Computed values

Sc6Sn2O [P-3m1, No. 164] / DFT (r2SCAN) / (ρλ)_max (worst transport axis): 35.0 ×10⁻¹⁶ Ω m² / spin polarization P of the electric current: -15 %
Zr2Ni5Ir [Pbam, No. 55] / DFT (r2SCAN) / electron occupation of the 4d subshell per zirconium atom: 3.2 / centre of gravity of the occupied Zr 4d states with respect to the Fermi energy: -3.10 eV / electron occupation of the 3d subshell per nickel atom: 8.8 / centre of gravity of the occupied Ni 3d states with respect to the Fermi energy: -1.84 eV / electron occupation of the 5d subshell per iridium atom: 8.1 / centre of gravity of the occupied Ir 5d states with respect to the Fermi energy: -3.10 eV
Ca3Pd2Sb4 [C2/m, No. 12] / r2SCAN+rVV10 / R at λ = 450 nm: 44 % / R at λ = 550 nm: 43 % / R at λ = 633 nm: 50 % / R at λ = 650 nm: 51 %
beta-aluminium trifluoride / GW (G0W0 from r2SCAN) / calculated minimum direct energy gap: 13.64 eV / Z factor at the valence band edge: 0.85 / quasiparticle weight at the conduction band minimum: 0.91 [observed: AlF3 (R-3c): band gap 11.0 eV (approximate value)]
Ba3Ag2P4 [C2/m, No. 12] / r2SCAN+rVV10 / volume-specific absorption cross-section σ_abs/V of a small sphere in H₂O (400–700 nm): 13 μm²/μm³ / volume-specific absorption cross-section σ_abs/V of a small sphere in H₂O (700–1350 nm): 7.9 μm²/μm³
CrAmOS2 [C2/m] / DFT (r2SCAN) / E_form: -2.01 eV atom⁻¹
BaPd2Zn3 [Cmcm, No. 63] / DFT (r2SCAN) / EFG tensor eigenvalue Vzz for Ba: -9.73 ×10²¹ V/m² / (Vxx − Vyy)/Vzz at the Ba site: 0.36 / absolute value of the nuclear quadrupole coupling constant of barium: 55.5 MHz / highest nuclear quadrupole resonance frequency of barium: 28.4 MHz / EFG tensor eigenvalue Vzz for Pd: -8.64 ×10²¹ V/m² / (Vxx − Vyy)/Vzz at the Pd site: 0.21
HfZrSi2 [Pmc21] / hybrid DFT (HSE06) / bandgap calculated with spin–orbit coupling (SOC): 0.00 eV
YPtSi2 [Immm, No. 71] / DFT (r2SCAN) / real part of the dielectric constant at a wavelength of 633 nm: 7.7 / ε″(633 nm): 16
Sc2AuZn2 [Cm, No. 8] / DFT (r2SCAN) / real part of the dielectric constant at a wavelength of 633 nm: -5.8 / ε″(633 nm): 15
Nb5Mn4Fe [P4/mmm, No. 123] / DFT (r2SCAN) / fractional change in magnetic moment per fractional change in volume: 2.53 / B: 219 GPa
Zr3Co2In2 [Cmmm, No. 65] / DFT (r2SCAN) / (ρλ)_max (worst transport axis): 66.8 ×10⁻¹⁶ Ω m²